Computed values

Compound  Symmetry  Case  measured  Theory  net magnetic moment μ [μB/atom]
CoGeRuSi  P21  on the lattice of CoNiGeSi  -  LDA  0.00
ReSeTe  P-6m2  -  -  LDA  0.07
MgMnF4  P4/mmm  -  -  PBEsol+U  0.83
L12 FeNi3  -  +2.4% biaxial strain in the (001) plane, other dimensions held  unstrained FeNi3 (Cu3Au type, Pm-3m): saturation moment per atom 1.2 μB (0 K, ordered state)  PBEsol  1.19